## amorphous In-Ga-Zn-O (In:Ga:Zn = 2:1:1), O atom (bonded to 1 In, 1 Ga and 1 Zn; 2.96 Å from the defect) at interstitial H (charge -1; as H on metal; nearest metals Zn at 1.6 Å, In at 1.8 Å, In at 3.2 Å, In at 3.4 Å and Ga at 3.5 Å)
LAK on r²SCAN geometries results
remark: such values missed their lab check; a learned potential made the glass; usually not the lowest form at this charge; includes a lasting rearrangement of the glass
nuclear quadrupole coupling constant C_Q of ¹⁷O: 4.84 MHz

## amorphous InGaZnO4 of low density (4.75 g/cm³), O atom (bonded to 2 In and 1 Ga; 1.81 Å from the defect) at interstitial H (charge -1; as a hydroxyl; nearest metals Ga at 2.4 Å, Ga at 2.5 Å, Zn at 2.5 Å, Zn at 3.2 Å and In at 3.4 Å)
DFT (r2SCAN) results
remark: such values missed their lab check; a learned potential made the glass; metals trap two of the electrons, and in HSE06 such forms are almost never as stable as charge +1; includes a lasting rearrangement of the glass; the sign means little, as η is near 1
nuclear quadrupole coupling constant C_Q of ¹⁷O: 2.66 MHz
η_Q: 0.97